With r2SCAN on an unrelaxed geometry taken from a crystal, we obtain for gaseous Ru(C7H9O2)3 (C7H9O2 has SMILES CC(=O)C1=C([O-])CCC1) (from the crystal with space group P21/c, 4 formula units per primitive cell, hypothetical packing copied from the Al analogue) an energy of the S = 3/2 state relative to the S = 1/2 state of 166 kJ/mol.